Within PBE0-D3(BJ)//ωB97X-D3(BJ), the gas-phase dissociation ZrCpBr2 → ZrBr2 + Cp (remark: not checked against measurements) is found to have a BDE(0 K) of 4.73 eV.
Within CCSD(T)//ωB97X-D3(BJ), cleavage of the Ni(OH)–O bond in gas-phase NiO(OH) (remark: not checked against measurements; spin-contaminated) is found to have a BDE(0 K) of 3.92 eV.
cleavage of the WCl4(SH)–Cl bond in gas-phase WCl5(SH) was studied in ωB97M-V//ωB97X-D3(BJ) (remark: not checked against measurements), where its BDE(0 K) equals 1.57 eV.
CF3CHFCHF2 → CHF2CHF + CF3 (gas phase) (parent molecule: 1,1,1,2,3,3-hexafluoropropane) was studied in PBE0-D3(BJ)//ωB97X-D3(BJ) (remark: not checked against measurements), where its BDE(0 K) equals 3.79 eV.
Within r²SCAN-D4//ωB97X-D3(BJ), the gas-phase dissociation EtCOMe → CH3CO + C2H5 (parent molecule: 2-butanone) (remark: not checked against measurements) is found to have a BDE(0 K) of 3.23 eV.
Within ωB97M-V//ωB97X-D3(BJ), cleavage of the SiCl–Br bond in gas-phase SiClBr (remark: not checked against measurements) is found to have a BDE(0 K) of 3.75 eV.
the gas-phase dissociation ZnCl2(NCMe) → ZnCl2 + MeCN (NCMe: acetonitrile) was studied in ωB97M-V//ωB97X-D3(BJ) (remark: not checked against measurements), where its BDE(0 K) equals 0.61 eV.
the gas-phase dissociation CH2(SiMe3)2 → CH2SiMe3 + SiMe3 (parent molecule: bis(trimethylsilyl)methane) was studied in B2GP-PLYP-D3(BJ)//ωB97X-D3(BJ) (remark: not checked against measurements), where its BDE(0 K) equals 3.89 eV.
Within B2GP-PLYP-D3(BJ)//ωB97X-D3(BJ), the gas-phase dissociation Ti(OiPr) → Ti + OiPr (remark: not checked against measurements; a ground state's spin is unsure) is found to have a BDE(0 K) of 3.94 eV.
the gas-phase dissociation TiBr3 → TiBr2 + Br was studied in r²SCAN-D4//ωB97X-D3(BJ) (remark: not checked against measurements), where its BDE(0 K) equals 4.01 eV.
the gas-phase dissociation AlCl2(OiPr) → AlCl(OiPr) + Cl was studied in r²SCAN-D4//ωB97X-D3(BJ) (remark: not checked against measurements), where its BDE(0 K) equals 4.95 eV.
Within ωB97M-V//ωB97X-D3(BJ), cleavage of the CHBr–Br bond in gas-phase CHBr2 (remark: not checked against measurements; a ground state's spin is unsure) is found to have a BDE(0 K) of 2.91 eV.
Within r²SCAN-D4//ωB97X-D3(BJ), the gas-phase dissociation SnMe3(OCH2CF3) → SnMe2(OCH2CF3) + CH3 (remark: not checked against measurements) is found to have a BDE(0 K) of 2.65 eV.
the gas-phase dissociation AsH(NMe2) → AsH + NMe2 was studied in CCSD(T)//ωB97X-D3(BJ) (remark: not checked against measurements), where its BDE(0 K) equals 2.33 eV.
cleavage of the GeH2–O bond in gas-phase Ge(O)H2 was studied in r²SCAN-D4//ωB97X-D3(BJ) (remark: not checked against measurements), where its BDE(0 K) equals 4.70 eV.
cleavage of the RuFCl–F bond in gas-phase RuF2Cl was studied in B2GP-PLYP-D3(BJ)//ωB97X-D3(BJ) (remark: not checked against measurements), where its BDE(0 K) equals 3.33 eV.
Within r²SCAN-D4//ωB97X-D3(BJ), the gas-phase dissociation TaCl4(OSiMe3) → TaCl3(OSiMe3) + Cl (remark: not checked against measurements) is found to have a BDE(0 K) of 4.10 eV.
cleavage of the NiBr–Cl bond in gas-phase NiClBr was studied in ωB97M-V//ωB97X-D3(BJ) (remark: not checked against measurements), where its BDE(0 K) equals 3.65 eV.
cleavage of the FeF2–F bond in gas-phase FeF3 was studied in B2GP-PLYP-D3(BJ)//ωB97X-D3(BJ) (remark: not checked against measurements), where its BDE(0 K) equals 3.36 eV.
the gas-phase dissociation Mg(OH)(OEt) → Mg(OH) + OEt was studied in r²SCAN-D4//ωB97X-D3(BJ) (remark: not checked against measurements; a structure keeps a stray imaginary mode), where its BDE(0 K) equals 3.74 eV.
Within r²SCAN-D4//ωB97X-D3(BJ), cleavage of the ZrFCl2–F bond in gas-phase ZrF2Cl2 (remark: not checked against measurements) is found to have a BDE(0 K) of 6.58 eV.
the gas-phase reaction Li(allyl) → Li + allyl was studied in PBE0-D3(BJ)//ωB97X-D3(BJ) (remark: not checked against measurements), where its BDE(0 K) equals 2.01 eV.
Within PBE0-D3(BJ)//ωB97X-D3(BJ), cleavage of the OH–O bond in gas-phase HO2 (parent molecule: hydroperoxyl radical) (remark: not checked against measurements) is found to have a BDE(0 K) of 2.89 eV.
the gas-phase dissociation SiMe3(CF3) → SiMe3 + CF3 was studied in PBE0-D3(BJ)//ωB97X-D3(BJ) (remark: not checked against measurements), where its BDE(0 K) equals 3.77 eV.
the gas-phase dissociation C6F12O → CF3CFC(O)CF2CF3 + CF3 (parent molecule: perfluoro(2-methyl-3-pentanone)) was studied in ωB97M-V//ωB97X-D3(BJ) (remark: not checked against measurements), where its BDE(0 K) equals 3.43 eV.
Within r²SCAN-D4//ωB97X-D3(BJ), cleavage of the TaO–I bond in gas-phase TaOI (remark: not checked against measurements; includes a large, rough spin-orbit shift; a ground state's spin is unsure) is found to have a BDE(0 K) of 3.22 eV.
Within PBE0-D3(BJ)//ωB97X-D3(BJ), the gas-phase dissociation AuI2 → AuI + I (remark: not checked against measurements) is found to have a BDE(0 K) of 2.06 eV.
cleavage of the Ir(CO)3–I bond in gas-phase IrI(CO)3 was studied in r²SCAN-D4//ωB97X-D3(BJ) (remark: not checked against measurements), where its BDE(0 K) equals 2.91 eV.
Within ωB97M-V//ωB97X-D3(BJ), the As + Br dissociation channel of the isolated AsBr molecule (remark: not checked against measurements) is found to have a BDE(0 K) of 2.57 eV.
Within ωB97M-V//ωB97X-D3(BJ), the gas-phase dissociation SiHMe(OEt) → SiH(OEt) + CH3 (remark: not checked against measurements) is found to have a BDE(0 K) of 2.12 eV.
Within CCSD(T)//ωB97X-D3(BJ), cleavage of the NbF3–F bond in gas-phase NbF4 (remark: not checked against measurements; a ground state's spin is unsure) is found to have a BDE(0 K) of 5.71 eV.
Within ωB97M-V//ωB97X-D3(BJ), the gas-phase dissociation MoCpMe → MoCp + CH3 (remark: not checked against measurements) is found to have a BDE(0 K) of 3.03 eV.